Simulation summary

compound & symmetry & case & theory & remark & result & measured \\
\hline
(100) tetragonal BiZnSrSb surface & I4/mmm & thickness t = 6.7 Å & HISS+SOC & doubtful: it includes the strain energy of another functional's geometry & surface energy 0.58 J/m2 & - \\
(10$\bar{1}$0) hexagonal Fr$_{3}$OI surface & P6$_{3}$/mmc & thickness t = 14.1 Å & HSE & - & calculated band gap 2.36 eV & - \\
Fe2Rh3Cu & P-3m1 & - & GGA-PBEsol & - & elastic constant C13 138.6 GPa; elastic constant C33 383.0 GPa; elastic constant C44 58.43 GPa; largest spin moment on one atom 3.175 μB; Poisson's ratio (Hill average) 0.359; longitudinal speed of sound in a polycrystal 5.466 km/s & - \\
tetragonal Cu$_{4}$TiMg & P4/mmm & - & GGA-PBEsol & - & density of states within about 0.4 eV of the Fermi level 0.564 states/eV per atom; spin polarisation near the Fermi level 7.42 %; largest spin moment on one atom 0.272 μB & - \\
tetragonal GaMnGe & P4/nmm & zinc substituting for gallium, 1 of 8 replaced & GGA-PBEsol & - & density of states within about 0.4 eV of the Fermi level 0.548 states/eV per atom; spin polarisation near the Fermi level -30.81 %; net spin moment of the cell 14.81 μB; largest spin moment on one atom 1.921 μB & - \\
(110) monoclinic Ge$_{3}$Se$_{4}$ surface & C2/m & thickness t = 14.3 Å & HSE & doubtful: it includes the strain energy of another functional's geometry & surface energy -0.02 J/m2 & - \\
(100) tetragonal Ni$_{3}$Ta$_{2}$ surface & P4/nmm & thickness t = 6.3 Å & BLYP & - & work function 3.45 eV & - \\
monoclinic Ti$_{6}$SiC$_{2}$N$_{2}$ & C2/m & - & r²SCAN & - & formation energy -1.10 eV/atom & - \\
hexagonal Ni$_{7}$W & P$\bar{6}$m2 & palladium substituting for nickel (site 3 of 3), 1 of 21 replaced & HISS & - & density of states within about 0.4 eV of the Fermi level 0.469 states/eV per atom & - \\
(0001) rhombohedral Al surface & R$\bar{3}$m & thickness t = 14.0 Å & GGA-PBEsol & - & surface energy 0.85 J/m2 & Al (Fm-3m): mean surface energy 1.1 J/m² (300 K, approximate) \\
triclinic PtTeSe$_{4}$ & P$\bar{1}$ & 2D sheet, 1 layer thick & HSE06+D3(BJ) & - & ionization potential 5.61 eV & - \\
orthorhombic Al$_{2}$Cu$_{5}$V & Pmmm & neutral aluminum antisite on the copper site (next to 4 Al, 2 Cu and 2 V), 32-site supercell & r²SCAN & - & density of states within about 0.4 eV of the Fermi level 0.315 states/eV per atom; net spin moment of the cell 0.000 μB; largest spin moment on one atom 1.968 μB & - \\
omega-WB$_{2}$ & - & iron substituting for tungsten, 1 of 16 replaced & GGA-PBEsol & - & density of states within about 0.4 eV of the Fermi level 0.293 states/eV per atom; spin polarisation near the Fermi level -1.06 %; net spin moment of the cell 1.35 μB; largest spin moment on one atom 1.205 μB & - \\
(10$\bar{1}$0) hexagonal Sn$_{3}$Co$_{2}$RuSc$_{3}$ surface & P$\bar{6}$2m & thickness t = 19.2 Å & r²SCAN & doubtful & work function 4.06 eV & - \\
hexagonal MnLa$_{4}$OSe$_{6}$ & P6$_{3}$mc & - & HSE & doubtful: it includes the strain energy of another functional's geometry & formation energy -2.31 eV/atom & - \\
Sr2PdAuZn2 & Pmc21 & - & DFT-LDA & doubtful: it includes the strain energy of another functional's geometry & energy of mixing from SrPdZn and SrAuZn in the Pnma structure -0.473 meV/atom & - \\
monoclinic ordered Bi$_{2}$Sn$_{0.5}$Si$_{0.5}$O$_{5}$ & Cm & - & MACE-MPA-0 (machine-learned potential) & - & bulk modulus 46 GPa & - \\
In3Ga2AsSb4 & Imm2 & (100) surface, 6.7 Å film & BEEF-vdW & - & ionization potential 4.76 eV & - \\
orthorhombic AlAg$_{2}$BaSe$_{4}$ & I222 & neutral vacancy on the aluminum sublattice, 32-atom supercell, elemental reference states & r²SCAN+D3(BJ)-ATM & - & formation energy 4.57 eV & - \\
beta-TeI & C2/m & selenium substituting for tellurium (5-fold site), 1 of 12 replaced & r²SCAN+D3(BJ) & - & lattice constant a 15.62 Å; lattice constant b 4.173 Å; lattice constant c 12.21 Å; mean distance from the doped site to its 5 nearest neighbours 3.009 Å; change in volume per atom -1.399 % & - \\
monoclinic ZrMgK$_{2}$S$_{4}$ & P2/m & - & MVS & - & hole mass (harmonic mean over directions) 0.709 m_e & - \\
monoclinic N$_{2}$S$_{3}$Cl$_{2}$ & P2$_{1}$ & 2D sheet, 1 layer thick & TASK & doubtful & electron affinity 4.23 eV & - \\
trigonal ordered PtS$_{0.2}$SeTe$_{0.8}$ & P3m1 & phosphorus substituting for selenium (site 2 of 5), 1 of 15 replaced & rVV10 & - & substitution energy 0.24 eV & - \\
triclinic Sn$_{2}$Mg$_{3}$Sr$_{3}$O & P1 & - & MS-PBEl & doubtful: it includes the strain energy of another functional's geometry & formation energy -0.80 eV/atom & - \\
cubic Al$_{2}$Ru$_{3}$La$_{5}$ & I2$_{1}$3 & - & r²SCAN & - & lattice constant a 9.950 Å & - \\
rhombohedral ordered Hf$_{0.5}$Ti$_{0.5}$N & R$\bar{3}$m & oxygen substituting for nitrogen, 1 of 14 replaced & OFR2 & - & substitution energy -1.16 eV & - \\
X1-Lu$_{2}$SiO$_{5}$ & - & lithium substituting for silicon, 1 of 4 replaced & r²SCAN+rVV10 & - & net spin moment of the cell 3 μB; largest spin moment on one atom 0.715 μB & - \\
Hf4CuAg3Ge8 & I-42m & - & GAM & doubtful: it includes the strain energy of another functional's geometry & energy of mixing from HfCuGe2 and HfAgGe2 in the P4/nmm structure 14.62 meV/atom & - \\
tetragonal Ir$_{4}$Mg$_{2}$SrSi$_{4}$ & I$\bar{4}$2m & - & rev-vdW-DF2 & - & density of states within about 0.4 eV of the Fermi level 0.380 states/eV per atom & - \\
ZrVSb & I4/mmm & (001) surface, 14.3 Å film & HSE & doubtful: it includes the strain energy of another functional's geometry & surface energy 1.13 J/m2 & - \\
rock-salt InP & Fm-3m & Au substituting for In, 1 in 27 & r²SCAN & - & lattice constant a 5.484 Å; mean distance from the doped site to its 6 nearest neighbours 2.589 Å; change in volume per atom -0.657 % & - \\
(001) tetragonal Ni$_{4}$YAs$_{2}$ surface & P4$_{2}$/mnm & thickness t = 9.3 Å & HSE & - & density of states within about 0.2 eV of the Fermi level 0.545 states/eV per atom & - \\